Formula  Case  Method  Remark  Result
adsorbed CHCC on Mo(111)  -  r2SCAN+rVV10//rev-vdW-DF2  the same calculation in rev-vdW-DF2 missed its lab check  ΔE_form (ref. CH₄(g) and H₂(g)) 2.92 eV
C adatom on Ru(0001) precovered with 9.8 CO per nm²  cell cross-section 1.02 nm^2  optB88-vdW//rev-vdW-DF2  the same calculation in rev-vdW-DF2 missed its lab check on clean surfaces  ΔE_form (ref. CH₄(g) and H₂(g)) 1.71 eV; change in E_ads with respect to the pristine surface (positive = less strongly bound) 0.56 eV